Simulation summary

Crystal, Space group, lab value, Functional, Result
YAgS2, R-3m, -, PBEsol, cell volume per atom 20.4 Å3/atom
BaIr2As2, P3221, -, r²SCAN+rVV10, volumetric mass density 10.40 g/cc; energy relative to the most stable decomposition products 32 meV/atom; cohesion energy 5.42 eV per atom
Sb2(HPO3)3, P-1, -, an optimally tuned hybrid with spin-orbit coupling, calculated bandgap 6.25 eV
Sc2Cl3, C2/m, -, r²SCAN+rVV10, cell volume per atom 22.2 Å3/atom
BeO, P42/mnm, "BeO (wurtzite, P63mc): bulk modulus = 224 GPa", r2SCAN, compression modulus 213 GPa
PdF4, Fdd2, -, r2SCAN, compression modulus 40 GPa
Hf3O4F4, Cmmm, -, PBE0, calculated bandgap 6.77 eV
NbF4, I4/mmm, "density = 4.01 g/cm³ (powder, directly observed density)", r²SCAN+rVV10, volumetric mass density 4.29 g/cc; energy relative to the most stable decomposition products 21 meV/atom; cohesion energy 5.31 eV per atom